Calculated properties

formula	system	functional	remark	result
hydroxylated α-cristobalite SiO2(101) (single silanols, 4.9 OH/nm²)	N atom (in C8H19MoN2O; bonded to C and Mo; accepting an H bond from O) of the adsorbed product of the step O-Mo(NtBu)2(NMe2)* + H2O → O-Mo(NtBu)2(OH)* + HNMe2 (earlier: Mo(NtBu)2(NMe2)2 binds at O-H and loses NMe2 as HNMe2), adsorbed at a surface density of 0.61 × 10¹⁴ per cm²	PBEsol ΔSCF on r²SCAN+rVV10 geometries	its lab check passed, but had no case like this; the product may have lower forms	BE(N 1s) relative to E_vac of the surface prior to adsorption (single-line experimental calibration) 403.09 eV
a-InGaZnO4 (cooling rate 270 K/ps)	O atom (bonded to 2 In and 1 Ga; 2.98 Å from the defect) at an O vacancy holding two H (charge 0; as two H on metals; the missing O was bonded to 2 In and 1 Ga; nearest metals Ga at 1.8 Å, In at 2.3 Å, Zn at 2.8 Å, In at 2.9 Å and Zn at 3.5 Å)	r2SCAN	not checked against measurements; a learned potential made the glass; includes a lasting rearrangement of the glass; with the core hole its sign may differ	O 1s binding energy shift in the initial-state approximation, relative to the O mean in the pristine film 0.12 eV; defect-induced initial-state shift in the O 1s binding energy of the same atom 0.05 eV
slab model of the antipolar orthorhombic Pbca HfO2 (011) surface (free-standing, 8 cation layers)	indexed with a = 10.0 Å, b = 5.2 Å, c = 5.0 Å, no adsorbates	r²SCAN+rVV10	not checked against measurements; the k-mesh can miss a band edge	energy from the valence band maximum to the vacuum level (average of both surfaces) 6.70 eV; average electron affinity (EA) of the top and bottom surfaces 2.13 eV; calculated VBM–CBM gap (counting any surface states) 4.57 eV
gas-phase dissociative ionization e⁻ + GaMe(OH2) → GaMe⁺ + H2O + 2 e⁻	-	ωB97M-V//ωB97X-D3(BJ)	not checked against measurements	reaction threshold energy from thermochemistry at 0 K 8.02 eV
clean Ru(0001)	surface Ru atom (bonded to 9 Ru, and to N of the adsorbate; level with the adsorbate-free surface's top heavy atom) beside intact adsorbed pyridine, adsorbed at a surface density of 0.99 × 10¹⁴ per cm²	r²SCAN on r²SCAN+rVV10 geometries	-	ground-state QTAIM charge of Ru 0.18 e; final-state Bader charge of Ru, including the core-hole charge -0.12 e
gas-phase dissociation WOF4(OMe2)⁻ → WF4(OMe2)⁻ (as loosely held pieces) + O	-	ωB97M-V//ωB97X-D3(BJ)	not checked against measurements	dissociation energy (T = 0 K) 7.44 eV
amorphous Al2O3 bearing 7.2 OH groups per square nanometer	C atom (bonded to H and 2 C; one of 3 alike) of intact adsorbed pyridine, adsorbed at a surface density of 0.90 × 10¹⁴ per cm²	HSE06 ΔSCF on r²SCAN+rVV10 geometries	one small patch, and a learned potential made the glass; the surface is metastable, as it has a lower form	BE(C 1s) relative to E_vac of the surface prior to adsorption (single-line experimental calibration) 291.10 eV
aqueous-phase reaction of Si(CH3)3-OSi(CH3)3 with water that breaks the Si–O bond	pure water, 3 explicit water molecules added, direct reaction, no adduct formed	ωB97M-V/C-PCM//B3LYP-D4	this method missed its lab check	ΔG‡ at 25 °C (maximum rise in G from the reactants or any prior minimum) 175.7 kJ mol⁻¹; base-10 logarithm of the per-bond Eyring rate (s⁻¹) in neat water at 25 °C -18.0